Calculated properties

With HSE, we obtain for the neutral C interstitial in Al11 Ca1 Rh1 (space group P-1) (supercell size: 26 atoms, reference: pure elements) (remark: doubtful: it includes the strain energy of another functional's geometry) an E_form of 0.33 eV.
Calculations on neutral antisite Se on the Pb sublattice (next to 5 Se and 1 Te) in ordered Pb3SnSe1.5Te2.5 (space group Amm2) (supercell size: 32 atoms, reference: pure elements) with GGA-PBEsol yield an E_form of 2.21 eV.
With PBEsol+D3(BJ), we obtain for neutral antisite Ga on the Sb sublattice in Ca4 Ga1 Sb1 (space group P4/mmm) (supercell size: 24 atoms, reference: pure elements) (remark: doubtful: it includes the strain energy of another functional's geometry) an E_form of 2.28 eV.
With r²SCAN, we obtain for neutral antisite Ca on the Ag sublattice in Ag1 Ca4 Pt3 (space group R-3m) (supercell size: 32 atoms, reference: pure elements) an E_form of 0.80 eV.
With r²SCAN+SOC, we obtain for a neutral Si interstitial in Sn3Ge3Si (space group Imm2) (28-atom cell, from the pure elements) (remark: doubtful: it includes the strain energy of another functional's geometry) an E_form of 2.55 eV.
With HSE, we obtain for a neutral Pd-site vacancy in Pd1 Rh2 Y5 (space group Fmmm) (supercell size: 32 atoms, reference: pure elements) (remark: doubtful: it includes the strain energy of another functional's geometry) an E_form of 2.72 eV.
With GGA-PBEsol, we obtain for neutral antisite Ti on the Zn sublattice (next to 4 Ni and 8 Zn) in Ni1 Ti2 Zn5 (space group I4/mmm) (supercell size: 32 atoms, reference: pure elements) an E_form of 0.00 eV.
Calculations on a neutral Br-site vacancy (next to 1 Mn and 2 V) in Br6 Mn1 V2 (space group C2/m) (supercell size: 27 atoms, reference: pure elements) with r²SCAN (remark: not the ground state; doubtful: it includes the strain energy of another functional's geometry) yield an E_form of 3.96 eV.
With SevenNet-0+D3(BJ) (machine-learned potential), we obtain for neutral antisite Si on the Ge sublattice (next to 1 Si and 3 Sn) in ordered Sn0.5Si0.125Ge0.375 (space group Pm) (supercell size: 32 atoms, reference: pure elements) an E_form of 0.22 eV.
Calculations on neutral antisite Zn on the Mg sublattice (4-fold site) in Al4 Mg5 Zn4 (space group P-1) (supercell size: 26 atoms, reference: pure elements) with optB88-vdW (remark: doubtful: it includes the strain energy of another functional's geometry) yield an E_form of -0.09 eV.
Calculations on a neutral Y-site vacancy (site 2 of 2) in Au7 Ga4 Y3 (space group P-1) (supercell size: 28 atoms, reference: pure elements) with PET-MAD-S 1.6 (machine-learned potential) yield an E_form of 3.59 eV.
With PET-OMat-S (machine-learned potential), we obtain for neutral antisite Se on the S sublattice in ordered ZnS0.5Se0.25Te0.25 (space group Pmm2) (supercell size: 32 atoms, reference: pure elements) an E_form of 0.13 eV.
Calculations on a neutral Ni-site vacancy in Al4 Ni1 (space group I4/mmm) (45-atom cell, Al-rich growth conditions) with GGA-PBEsol yield an E_form of 0.08 eV.
Calculations on the neutral H interstitial in Pd9 Y2 Zr1 (space group P4/mmm) (supercell size: 24 atoms, reference: pure elements) with GGA-PBEsol yield an E_form of -0.48 eV.
Calculations on the neutral Ne interstitial in Ge1 Y2 Zn3 (space group Fmmm) (supercell size: 36 atoms, reference: pure elements) with r²SCAN yield an E_form of 2.74 eV.
With GGA-PBEsol, we obtain for a neutral Ge-site vacancy (site 4 of 11) in ordered Sn0.0625Ge0.6875Si0.25 (space group P1) (supercell size: 32 atoms, reference: pure elements) an E_form of 2.42 eV.